Task: estimate the PBEsol on HSE06 geometries result for N on O's site next to N on O's site in HfO2 (space group Pca21) (charge +1, spin 1/2, on the O site with 3 Hf at a mean 2.10 Å and the O site with 3 Hf at a mean 2.10 Å, about C1 symmetry, nucleus: N with 1 N at 1.37 Å and 4 Hf at 2.17 to 2.90 Å, part of the defect, 1.37 Å from the atom with the most spin) (remark: the electron may be partly the host's own; the sign means little, as η is near 1).
Answer: C_Q(¹⁴N) -3.34 MHz

Task: estimate the r²SCAN on HSE06 geometries result for Hf incorporated on the Si sublattice complexed with an O interstitial in β-silicon nitride (charge -1, spin 1/2, about C1 symmetry, nucleus: N with 2 Si at 1.68 to 1.69 Å and 1 Hf at 2.02 Å, 2.63 Å from the atom with the most spin) (remark: this charge is never the stable one).
Answer: C_Q(¹⁴N) 1.74 MHz and atomic spin population (Voronoi partitioning) 0.009 electrons

Q: What does r²SCAN on HSE06 geometries give for Be incorporated on the Al sublattice complexed with a N vacancy defect in wurtzite aluminum nitride (space group No. 186) (charge -1, spin 1/2, about Cs symmetry, nucleus: N with 4 Al at 1.88 to 1.91 Å, 1.91 Å from the atom with the most spin, mean of 2 alike)?
A: The C_Q(¹⁴N) is 0.14 MHz and the atomic spin population (Voronoi partitioning) is 0.028 electrons.

Q: What does r²SCAN on HSE06 geometries give for Si incorporated on the Ga sublattice complexed with interstitial N in wurtzite gallium(III) nitride (charge +1, spin 1/2, about Cs symmetry, nucleus: N with 4 Ga at 1.92 to 1.95 Å, 2.85 Å from the atom with the most spin, mean of 2 alike)?
A: The C_Q(¹⁴N) is -0.64 MHz and the atomic spin population (Voronoi partitioning) is 0.023 electrons.

Q: What does r²SCAN on HSE06 geometries give for S incorporated on the N sublattice complexed with a B vacancy defect in cubic boron nitride (charge -1, spin 1/2, about C3v symmetry, nucleus: N with 4 B at 1.57 Å, 2.87 Å from the atom with the most spin, mean of 3 alike)?
A: The C_Q(¹⁴N) is 0.21 MHz and the atomic spin population (Voronoi partitioning) is 0.018 electrons.

Q: What does r²SCAN on HSE06 geometries give for a N antisite on the O site complexed with an O antisite on the N site in sinoite (disilicon dinitride oxide) (charge +1, spin 1/2, about C1 symmetry, nucleus: N with 3 Si at 1.72 Å, 2.68 Å from the atom with the most spin)?
A: The C_Q(¹⁴N) is -1.69 MHz and the atomic spin population (Voronoi partitioning) is 0.070 electrons.

Q: What does r²SCAN on HSE06 geometries give for Ag incorporated on the Zn sublattice complexed with N incorporated on the O sublattice in B4 zinc(II) oxide (charge -1, spin 1/2, about C3v symmetry, nucleus: N with 3 Zn at 1.92 Å and 1 Ag at 2.14 Å, part of the defect and with the most spin)?
A: The C_Q(¹⁴N) is 4.06 MHz and the atomic spin population (Voronoi partitioning) is 0.536 electrons.

Task: estimate the r²SCAN on HSE06 geometries result for B on C's site next to N on C's site in C (space group Fd-3m) (charge -1, spin 1/2, about Cs symmetry, nucleus: N with 2 C at 1.45 Å and 1 B at 1.52 Å, part of the defect, 2.0 Å from the atom with the most spin).
Answer: C_Q(¹⁴N) -4.14 MHz and atomic spin population (Voronoi partitioning) 0.199 electrons

Task: estimate the r²SCAN on HSE06 geometries result for N incorporated on the O sublattice complexed with N incorporated on the O sublattice in hexagonal lanthana (space group No. 164) (charge -1, spin 1/2, on the O site with 6 La at a mean 2.73 Å and the O site with 4 La at a mean 2.39 Å, about Cs symmetry, nucleus: N with 6 La at 2.73 to 2.79 Å, 1 O at 3.07 Å and 1 N at 3.12 Å, part of the defect and with the most spin) (remark: this charge is never the stable one).
Answer: C_Q(¹⁴N) 5.85 MHz and atomic spin population (Voronoi partitioning) 0.836 electrons

Task: estimate the r²SCAN on HSE06 geometries result for F incorporated on the O sublattice complexed with N incorporated on the O sublattice in rutile stannic oxide (space group No. 136) (charge +1, spin 1/2, about C2v symmetry, nucleus: N with 3 Sn at 2.09 to 2.15 Å, part of the defect and with the most spin).
Answer: C_Q(¹⁴N) 3.91 MHz and atomic spin population (Voronoi partitioning) 0.918 electrons